K₃Ag₂AuCl₆ [C2/m] by DFT-r2SCAN -> highest zone-centre vibration of the computed cell 336.8 cm⁻¹
KCdPO₄ [I-4] by DFT-PBEsol -> elastic constant C33 52.03 GPa, elastic constant C44 6.90 GPa, Poisson's ratio (Hill average) 0.401, longitudinal speed of sound in a polycrystal 4.301 km/s, transverse speed of sound in a polycrystal 1.748 km/s, elastic Debye temperature 225.8 K
ZrHf₂SSe₅ [P3m1] by DFT-PBEsol -> mean electron effective mass 0.50 m_e
Cu₂Ga₃ [P-3m1] by DFT-r2SCAN -> density 7.474 g/cm³, mean distance to the nearest neighbour 2.465 Å, lattice constant a 4.156 Å, lattice constant c 4.994 Å, mean distance from the Ga site to its first shell of neighbours 2.695 Å
Ti₃PtN [Pm-3m] by DFT-r2SCAN -> density 8.625 g/cm³, mean distance to the nearest neighbour 2.209 Å, lattice constant a 4.080 Å, mean distance from the Ti site to its 2 nearest neighbours 2.040 Å
inverse perovskite La₃InO by PET-OMAD-S (machine-learned potential) -> longitudinal speed of sound in a polycrystal 3.685 km/s, transverse speed of sound in a polycrystal 1.839 km/s, elastic Debye temperature 208.2 K
MgY₂GeO₆ [R-3] by GW (G0W0 from HSE06) -> calculated band gap 7.61 eV
Al4BAs5 [R3m] by DFT-r2SCAN -> mean electron effective mass 0.12 m_e
Al₄InNAs₄ [Imm2] by DFT-HSE06 -> mean electron effective mass 0.14 m_e
Sr₈RuIr₃ [Pm-3m] by LAK -> volume 33.2 Å³/atom
Ba2AuCu [R3m], -2.4% uniaxial strain along [1-100] by r2SCAN+SOC -> calculated band gap 0.00 eV
PbCdBr₂I₂ [C2/m] by vdW-DF3-opt2 -> formation energy -1.01 eV/atom
FeCuZn6 [P4/mmm] by SevenNet-0 (machine-learned potential) (remark: not the ground state) -> volume 13.7 Å³/atom
β-Y2Si2O7 [C2/m], +1.5% biaxial strain in the (100) plane, other dimensions held by DFT-PBEsol -> energy relative to the unstrained cell 5.306 meV/atom, mean in-plane stress, positive in tension 4.280 GPa
Li₂HfI₆ [P-31m] by DFT (LDA) (remark: without LO-TO splitting) -> highest zone-center phonon frequency 259 cm-1
Sb₂O₂S [C2/c] by DFT-r2SCAN -> mean electron effective mass 0.44 m_e
Pb₃Sn₂Se₄Te [R3m] by DFT-r2SCAN (remark: doubtful: the cell's symmetry or starting geometry may have kept it from a lower structure) -> mean distance to the nearest neighbour 3.022 Å, shortest distance from Sn to its first shell of neighbours 2.962 Å, longest distance from Sn to its first shell of neighbours 3.124 Å
AsOBr [P4/nmm] by HSE06+D3(BJ) -> lowest optical phonon at the zone centre (negative if imaginary) -181.0 cm⁻¹
B33 HfNi [Cmcm] by DFT-HSE06 -> density of states within about 0.2 eV of the Fermi level 0.473 states/eV per atom, mean Fermi velocity 4.023 10⁵ m/s
GaAl2B2N5 [R3m] by DFT-PBEsol -> bulk modulus 237 GPa
BaCdOSe [P6₃mc] by DFT-r2SCAN -> density 5.607 g/cm³, mean distance to the nearest neighbour 2.387 Å, lattice constant a 4.308 Å, lattice constant c 12.70 Å, mean distance from the Se site to its 3 nearest neighbours 2.684 Å
CaPN [P2₁/m] by PET-OMAD-S (machine-learned potential) -> bulk modulus 74 GPa
Mg₂La₃Zn [Cmmm] by HISS -> density of states within about 0.2 eV of the Fermi level 0.877 states/eV per atom
W₃NbC₂Si₂ [P3m1] by MS0 -> formation energy 0.09 eV/atom
Ba₂TaSnO₆ [P4/mmm] by DFT-PBEsol (remark: without LO-TO splitting) -> highest zone-center phonon frequency 654 cm-1
Ti₂BN [Cmcm], shear strain of +0.75% between the [100] and [010] directions by BLYP -> density of states within about 0.2 eV of the Fermi level 0.376 states/eV per atom
elemental silicon [C2/m], P = 0.5 GPa by DFT-HSE06 -> calculated smallest direct gap 1.141 eV; vs experimental value: Si (phase not stated) at ambient pressure: smallest direct gap = 3.4 eV (4.2 K, at the Γ point)
delafossite ScCuO2 [R-3m] by RPA@r2SCAN -> formation energy -2.64 eV/atom
La₂MnCo₃Ge₄ [C222] by DFT-r2SCAN -> net magnetic moment 0.70 μB/atom
α-diarsenic tritelluride by DD-r2SCANH -> calculated band gap 0.59 eV; vs experimental value: band gap = 1.0 eV (298 K)
Ti₂SiGe₃ [P3m1], keeping the Sn₂SiGe₃ lattice by PBEsol+DMFT -> largest lasting moment of a d shell in the paramagnet 0.075 μB, largest instantaneous moment of a d shell 1.571 μB
ScIn₃GaN₅ [R3m], biaxial ε_∥ = -2.25%, (0001) plane by DFT-HSE06 -> volume 14.0 Å³/atom